Simulation summary

Within r²SCAN, a neutral Pb-on-Ba antisite in Ba2PbTiO6 (P4mm) (40-atom cell, from the pure elements) is found to have a ΔE_f of 4.41 eV.
Within optB88-vdW, a neutral titanium vacancy in trigonal HfTiVN3 (P3m1) (24-atom supercell, referenced to the pure elements) (remark: doubtful: it includes the strain energy of another functional's geometry) is found to have a ΔE_f of 2.88 eV.
A neutral oxygen interstitial in monoclinic BaTiO3 (Pm) (-1% biaxial (001) strain, 30-atom supercell, elemental reference states) was studied in MACE-MPA-0 (machine-learned potential), where its ΔE_f equals 1.56 eV.
Within r²SCAN, a neutral zinc interstitial in trigonal Zn3S2Se (P3m1) (36-atom supercell, referenced to the pure elements) is found to have a ΔE_f of 3.31 eV.